tetragonal ZrO2, H(O) center; r2SCAN with HSE06 band edges (remark: the host's gap may be too narrow; the carriers probably lie mostly on the host's atoms; this method missed its lab check); charge-state transition level (+1/+3) referenced to the VBM 3.18 eV; charge-state transition level (+1/+3) under the CBM 2.53 eV; charge-state transition level (-1/+1) referenced to the VBM 5.07 eV; charge-state transition level (-1/+1) under the CBM 0.63 eV
TaO2F → TaO2 + F (gas phase); B2GP-PLYP-D3(BJ)//ωB97X-D3(BJ) (remark: not checked against measurements); bond dissociation energy (BDE) at 0 K 5.92 eV